gas-phase oxidative addition NbHCp2 + SiH4 → NbH2(SiH3)Cp2 by ωB97X-D3(BJ) => Hirshfeld partial charge on the Nb atom of the first reactant 0.39 e, length of the reacting Si–H bond in the second reactant 1.48 Å, Mayer bond order (MBO) of the reactive Si–H bond in the second reactant 0.96, net atomic charge of Si in the second reactant from Hirshfeld analysis 0.29 e